Task: estimate the r2SCAN result for Ca<sub>3</sub>RuO<sub>6</sub> (calcium ruthenium oxide) [R-3, no. 148].
Answer: formation energy from the elements -2.41 eV/atom

Task: estimate the r2SCAN result for epsilon-SnCu<sub>3</sub> [Cmcm, no. 63].
Answer: formation energy from the elements 0.03 eV/atom
Experiment gives SnCu3 (phase not stated) a formation enthalpy of -8 kcal/mol, or -0.0867 eV/atom.

Task: estimate the r2SCAN+rVV10 result for RbKTi4W10Bi2 [P4mm, no. 99].
Answer: formation energy from the elements -0.10 eV/atom

Q: What does r2SCAN give for Ti<sub>2</sub>Mo<sub>2</sub>Al intermetallic [R-3m, no. 166]?
A: The formation energy from the elements is -0.16 eV/atom.

Task: estimate the r2SCAN+rVV10 result for BiTeSe [C2/m].
Answer: formation energy from the elements -0.27 eV/atom

Q: What does r2SCAN give for Fe<sub>6</sub>RhPd<sub>3</sub> intermetallic [C2/m, no. 12]?
A: The formation energy from the elements is -0.09 eV/atom.

Q: What does r2SCAN give for Ag<sub>2</sub>Pt<sub>6</sub>CaNaB<sub>2</sub> [P6/mmm, no. 191]?
A: The formation energy from the elements is -0.55 eV/atom.

Task: estimate the r2SCAN result for NbC [P63/mmc].
Answer: formation energy from the elements -0.62 eV/atom
Measurements on NbC (NaCl type, Fm-3m) find a formation enthalpy of -33.6 kcal/mol, or -0.729 eV/atom (298 K).

Q: What does B3LYP give for Cu16OsSi7O24 [Pm]?
A: The formation energy from the elements is -1.56 eV/atom.

Q: What does r2SCAN give for Pt6AlSn5 [P-62m]?
A: The formation energy from the elements is -0.65 eV/atom.

Task: estimate the r2SCAN+rVV10 result for Nd7B8C8TeSeS3 [Aea2].
Answer: formation energy from the elements -1.00 eV/atom

Q: What does r2SCAN give for Fe2Cu [Fmmm]?
A: The formation energy from the elements is 0.04 eV/atom.